DFT results

isolated neutral Sb–Pt atom pair, lowest state found, impact parameter b = 0, vs. E_cm by scalar-relativistic MP2 (remark: not checked against measurements) -> distance of closest approach (at 300 eV) 1.016 Å
amorphous InGaZnO4 (cooled at 3 K/ps), Zn atom (bonded to 4 O; 2.87 Å from the defect) at an O vacancy holding two H (charge 0; as two H on metals; the missing O was bonded to 2 In, 1 Ga and 1 Zn; nearest metals Ga at 1.7 Å, Zn at 2.0 Å, In at 2.2 Å, In at 2.6 Å and Zn at 3.3 Å) by LAK on r2SCAN geometries (remark: such values missed their lab check; a learned potential made the glass) -> quadrupole coupling C_Q of ⁶⁷Zn 17.7 MHz
O interstitial at the asymmetric Σ27 (1 -4 1)/(-11 -4 5) grain boundary in bcc Mo (θ = 35.4°), number 64 of 87 candidate sites, most stable first, ranked by a machine-learned force field, solute areal density 0.79 nm⁻² by DFT-PBEsol (remark: not checked against measurements; the solute changed the boundary's structure) -> segregation energy from its most stable site in bulk Mo (negative if bound) -1.42 eV
CH3CH2CHCH2(ads) → CH3CHCHCH2(ads) + H(ads) on the Ru(10-11) surface by harmonic transition-state theory on r2SCAN+rVV10//rev-vdW-DF2 (remark: the same calculation in rev-vdW-DF2 missed its lab check on barriers) -> log10 of the forward rate constant in s⁻¹ (200 °C) 12.5, log10 of the forward rate constant in s⁻¹ (300 °C) 12.6, log10 of the forward rate constant in s⁻¹ (400 °C) 12.7, log10 of the backward rate constant in s⁻¹ (300 °C, per site at unit coverages) 5.7, log10 of the reaction probability per collision from the gas (300 °C) 0.0
gas-phase reaction BeEt2 → BeEt + Et by a collision-limit estimate on ωB97M(2)//PBE0-D3(BJ) (remark: not checked against measurements) -> log10 of an upper bound on the high-pressure rate constant in s⁻¹ (200 °C) -20.5, log10 of an upper bound on the high-pressure rate constant in s⁻¹ (300 °C) -13.5, log10 of an upper bound on the high-pressure rate constant in s⁻¹ (400 °C) -8.6
cubic diamond (C), defect pair of a monovacancy and a substitutional arsenic impurity, charge +1, spin 1, about D3d symmetry, nucleus: C with 4 C at 1.53 to 1.55 Å, 2.44 Å from the atom with the most spin, mean of 12 alike by PBEsol on HSE06 geometries -> isotropic ¹³C hyperfine coupling a 2.45 MHz, axial ¹³C hyperfine coupling b (A∥ = a + 2b) 1.27 MHz, net spin on the atom (in its Voronoi cell) 0.018 electrons
A15 Mo3Sn [Pm-3n] by DFT-PBEsol (remark: not checked against measurements) -> product ρλ of resistivity and mean free path (constant mean free path) 9.78 ×10⁻¹⁶ Ω m²
wurtzite GaN, lithium incorporated on the gallium sublattice, charge -1, spin 1/2, about C3v symmetry, nucleus: Ga with 4 N at 1.94 to 1.95 Å, 4.37 Å from the atom with the most spin, mean of 6 alike by PBEsol on HSE06 geometries -> quadrupole coupling eQVzz/h of ⁶⁹Ga 2.38 MHz, net spin on the atom (in its Voronoi cell) 0.001 electrons
otherwise hydrogen-covered silicon (001)-(2×1) surface with SB steps in the rebonded configuration, reaction NH3(g) → NH2* + H* (dissociative adsorption) at the two atoms of the upper terrace's last dimer (bare Si and bare Si), lateral cell area of 4.73 nm² by transition-state theory on r2SCAN+rVV10 (remark: this method missed its lab check on barriers) -> log10 of the rate of crossing the barrier in s⁻¹ (from the gas at 1 Torr, per free site, 800 °C) 4.9, log10 of the rate of crossing the barrier in s⁻¹ (from the gas at 1 Torr, per free site, 1000 °C) 4.6, log10 of the rate constant of crossing the barrier in s⁻¹ (from the adsorbed state, 400 °C) 8.7, log10 of the rate constant of crossing the barrier in s⁻¹ (from the adsorbed state, 600 °C) 9.7, log10 of the rate constant of crossing the barrier in s⁻¹ (from the adsorbed state, 800 °C) 10.3, log10 of the rate constant of crossing the barrier in s⁻¹ (from the adsorbed state, 1000 °C) 10.7
wurtzite AlN [P63mc], V on Al's site, neutral, 2 unpaired electrons by PBEsol (partly with r2SCAN force constants) + T-matrix (remark: not checked against measurements; leaves out scattering by the defect's spin or reorientation) -> resonant phonon-scattering frequency 4.1 THz
gaseous PH2(CF3), name: (trifluoromethyl)phosphine by binary-encounter-Bethe (BEB) theory on Hartree-Fock orbitals with an ωB97M-V threshold (remark: not checked against measurements) -> electron-impact ionization rate coefficient (Maxwellian electrons, kT = 2 eV) 8.4e-17 m³/s, electron-impact ionization rate coefficient (Maxwellian electrons, kT = 3 eV) 8.2e-16 m³/s, electron-impact ionization rate coefficient (Maxwellian electrons, kT = 5 eV) 6.4e-15 m³/s, electron-impact ionization rate coefficient (Maxwellian electrons, kT = 10 eV) 4e-14 m³/s
amorphous SiO2 with 4.1 OH/nm², tetrakis(dimethylamido)hafnium adsorbed on a full inhibitor layer of dichlorodimethylsilane (bound by SiMe2Cl2 + H* → SiC2H6Cl* + HCl; 2.8 per nm²), less one molecule per cell,, 10 Pa gas pressure, 1.45 nm² cell by transition-state theory on optB88-vdW//r2SCAN+rVV10 (remark: not checked against measurements; one patch of a glass that a learned potential made; the slab has a lower form; with estimated vibrations) -> log10 of the equilibrium fractional coverage by the intact molecule, ignoring reactions (250 °C) -5.6
amorphous In-Ga-Zn oxide (In:Ga:Zn = 5:1:6), 9 O atoms (those within 4 Å of the defect) at an O vacancy (charge +2; the missing O was bonded to 1 In, 1 Ga and 1 Zn; nearest metals Zn at 2.4 Å, Ga at 2.7 Å, In at 2.8 Å, Zn at 3.2 Å and Zn at 3.3 Å) by DFT-r2SCAN (remark: not checked against measurements; a learned potential made the glass; without the cell's charged background, about 0.2 eV higher per unit of positive charge) -> mean initial-state O 1s binding-energy shift (relative to the same atoms without the defect) -0.19 eV
wurtzite CaO, SG P63/mmc, σ_ij = 0 by r2SCAN+rVV10 (remark: not checked against measurements; the wurtzite cell's phonons weren't tested) -> shortest lattice constant 3.965 Å, middle lattice constant 3.966 Å, longest lattice constant 4.756 Å, volume per formula unit 32.38 Å³, largest displacement from an ideal site 0.55 Å
gas-phase dissociation CoMe(CO)2 → CoMe(CO) + CO by PBE0-D3(BJ)//ωB97X-D3(BJ) (remark: not checked against measurements) -> bond dissociation energy at 0 K 0.95 eV
amorphous Si3N4 with 4.3 NH2 and 4.3 NH per nm², MoCl5 adsorbed on a full inhibitor layer of dichlorodimethylsilane (bound by SiMe2Cl2 + H* → SiC2H6Cl* + HCl; 2.6 per nm²), 1.16 nm² cell by transition-state theory on r2SCAN+rVV10 (remark: not checked against measurements; its electronic state is in doubt; one patch of a glass that a learned potential made; the slab has a lower form; with estimated vibrations) -> Arrhenius activation energy of molecular desorption (400 °C) 0.47 eV, log10 of the prefactor of molecular desorption in s⁻¹ (400 °C) 16.5, log10 of the rate constant of molecular desorption in s⁻¹ (250 °C) 12.0, log10 of the rate constant of molecular desorption in s⁻¹ (400 °C) 13.0